First-principles data

At the BEEF-vdW level, CuZr2As3 in P-4m2, No. 115 shows a density of states N(E) averaged over approximately EF ± 0.4 eV of 0.450 states/eV per atom.
According to DFT-HSE06, Sr3Hf3Sb2P4 in P-1 has a lowest q = 0 optical phonon frequency ν_opt (minus sign if imaginary) of 71.30 1/cm.
At the DFT-HSE06 level, orthorhombic cadmium orthostannate (uniaxial strain ∥ [001]: +2.25%) shows a computed band gap of 2.02 eV.
At the DFT-r2SCAN level, RuTa5 in Cmmm, No. 65 shows a density of states N(E) averaged over approximately EF ± 0.2 eV of 0.769 states/eV per atom, a directionally averaged bare plasma frequency of 6.179 eV and a (ρλ)_avg over directions of 7.946 10⁻¹⁶ Ω m².
According to DFT-HSE06, B11 AgTi (uniaxial strain ∥ [110]: +2.4%) has a computed band gap of 0.00 eV.
According to DFT-PBEsol, Mg2BaP2 in I4/mmm, No. 139 has an E_form of -0.93 eV atom⁻¹.
At the DFT-HSE06 level, RbBrF in I4/mmm, No. 139 shows a cell volume per atom of 27.6 Å³ per atom.
At the N12 level, GaAl3In2As4P2 in Cm, No. 8 (pressure: 2 GPa) shows a cell volume per atom of 22.6 Å³ per atom.
At the AM05 level, ordered In0.25Al0.75Sb in Cm, No. 8 shows an E_form of -0.10 eV atom⁻¹.
According to DFT-HSE06, indium sesquioxide in C2/m, No. 12 (uniaxial strain ∥ [100]: -1.5%) has a lowest q = 0 optical phonon frequency ν_opt (minus sign if imaginary) of 57.11 1/cm.
According to SevenNet-0 (machine-learned potential), ordered CdS0.75Te0.25 in Cmmm, No. 65 (remark: without LO-TO splitting) has a top zone-centre optical mode of 235 1/cm.
According to DFT-HSE06, ZnCd2C3N6 in C2/m has a computed minimum direct band gap of 3.732 eV.
According to DFT-PBEsol, Al2Rh3La in P6/mmm, No. 191 has a lowest q = 0 optical phonon frequency ν_opt (minus sign if imaginary) of 15.92 1/cm.
At the DFT-PBEsol level, GeSi10C in P3m1, No. 156 shows an E_form of 0.17 eV atom⁻¹.
According to DFT (LDA), LuRbTe2 in P63/mmc, No. 194 has a cell volume per atom of 33.2 Å³ per atom.
At the RS-DDH level, K2TeBr4 in I4/mmm shows a computed band gap of 3.71 eV.
According to DFT-PBEsol, SrAg2GeSi in I4mm has a cell volume per atom of 20.2 Å³ per atom.
According to r2SCAN+D3(BJ), In3GaSe2S2 in Cm has a shortest Se–neighbor distance in the first coordination shell of 2.471 Å and a longest Se bond length in the first coordination shell of 2.676 Å.
At the PBEsol on HSE06 bands+SOC level, ZnSiN2 in P3m1 (at 3 GPa) shows a direction-averaged μe at 300 K of 505.2 cm2/V·s, an ab-plane electron mobility μe at T = 300 K of 541.5 cm2/V·s, a mobility of electrons parallel to the c axis at T = 300 K of 432.6 cm2/V·s, an orientation-averaged mobility of holes at 300 K of 31.93 cm2/V·s, a mobility of holes parallel to the basal plane at T = 300 K of 41.68 cm2/V·s and a hole mobility along the c axis at 300 K of 12.43 cm2/V·s.
At the DFT-r2SCAN level, ScGaN2 in P2/m shows an E_form of -1.14 eV atom⁻¹.
According to MGGAC, delta-gallia has a computed band gap of 3.59 eV. As measured, Ga2O3 (C2/m) has a band gap of 4.9 eV (bulk).
At the DFT-HSE06 level, CrCu2S4 in I-42m, No. 121 shows a computed band gap of 1.15 eV.
At the DFT-PBEsol level, NaRbAsH in P3m1, No. 156 (in the CsNaAsH lattice) (remark: doubtful) shows a total (electronic + ionic) dielectric constant of 13.5.
According to DFT-PBEsol, WCaS4 in I41/a, No. 88 has a computed minimum direct band gap of 0.814 eV.